Simulation summary

At the HSE06 level, an adatom of H on free-standing monolayer MoS2 (2H) under 4% biaxial tension (remark: a carrier spreads over the cell; such sites, shapes and spins missed their lab check) shows a net spin magnetic moment (q = 0) of 1 μB, a nearest-neighbour H–S distance in charge state 0 of 1.35 Å, an out-of-plane height of H above the monolayer's outer atomic plane in the 0 charge state of 1.23 Å and a net Bader charge of H in the 0 charge state of 0.07 e. According to HSE06, a C dangling bond (backed by three Si) with added F near the interface of SiO2 on the polar faces of 4H-SiC (model 3) (0.9 Å into the 4H-SiC from interface 2, the C face, (000-1), of 4H-SiC against SiO2) (remark: one site in one model) has a spin-only total magnetic moment of the supercell, charge state -1 of 1 μB, a minimum bond length at the F atom (F–C bond), charge state -1 of 1.426 Å, a Q(F) from IAO analysis, charge state -1 of -0.32 e and a Hirshfeld spin on the main spin-bearing atom, C, q = -1 of 0.49 μB. At the HSE06 level, a Si dangling bond (backed by three Si, a model of the Pb1 centre) with Al in place of the Si near the interface of SiO2 on Si(001) (0.7 Å into the Si from interface 2) (remark: one site in one model) shows a spin-only total magnetic moment of the supercell, charge state 0 of 0.00 μB, a minimum bond length at the Al atom (Al–Si bond), charge state 0 of 2.395 Å and a Q(Al) from IAO analysis, charge state 0 of 0.17 e. At the HSE06 level, a Si dangling bond (backed by two Si and one O) with added NH2 near the interface of HfO2 on Si(001) (0.5 Å into the Si from interface 1, the upper (001) face of Si against HfO2) (remark: one site in one model) shows a spin-only total magnetic moment of the supercell, charge state 0 of 0.00 μB.